Simulation summary

## Ni4SnGe3 (Pmn21, orthorhombic)
r²SCAN results
crystal density: 8.40 g/cm^3
cohesive energy: 4.42 eV per atom
D(E_F): 0.292 per eV per atom

## ThNF (R-3m)
r²SCAN+D4 results
crystal density: 9.41 g/cm^3
decomposition energy (negative if stable): -120 meV per atom

## ThInPo (I4/mmm, tetragonal)
r²SCAN results
crystal density: 9.88 g/cm^3
cohesive energy: 4.28 eV per atom
D(E_F): 0.568 per eV per atom

## SrSnSe2 (Pmn21, orthorhombic)
r²SCAN results
crystal density: 5.10 g/cm^3
decomposition energy (negative if stable): 38 meV per atom
cohesive energy: 3.90 eV per atom

## U2RhGa8 (P4/mmm, tetragonal)
r²SCAN results
crystal density: 9.26 g/cm^3
decomposition energy (negative if stable): -3 meV per atom
cohesive energy: 4.05 eV per atom
D(E_F): 0.40 per eV per atom

## KNa2VO4 (I-42m)
r²SCAN results
crystal density: 2.78 g/cm^3
cohesive energy: 4.74 eV per atom

## LiNdSe2 (I41/amd)
r²SCAN+rVV10 results
crystal density: 5.12 g/cm^3
decomposition energy (negative if stable): 21 meV per atom

## aluminium orthoborate (C2/c, monoclinic)
r²SCAN results
crystal density: 3.81 g/cm^3
decomposition energy (negative if stable): 50 meV per atom
cohesive energy: 6.57 eV per atom

## ThSiTe (P4/nmm)
r²SCAN+rVV10 results
crystal density: 8.02 g/cm^3
decomposition energy (negative if stable): 50 meV per atom
cohesive energy: 5.57 eV per atom
D(E_F): 0.19 per eV per atom
measured: density = 7.97 g/cm³ (tetragonal, powder, directly measured)

## ScIrB4 (Cmmm, orthorhombic)
r²SCAN results
crystal density: 8.12 g/cm^3
decomposition energy (negative if stable): 10 meV per atom
cohesive energy: 6.62 eV per atom
D(E_F): 0.17 per eV per atom

## CdHfO3 (R-3)
r²SCAN results
crystal density: 8.57 g/cm^3
decomposition energy (negative if stable): 25 meV per atom
cohesive energy: 5.95 eV per atom

## ErMn2Ge2 (I4/mmm, tetragonal)
r²SCAN results
crystal density: 7.89 g/cm^3
D(E_F): 0.56 per eV per atom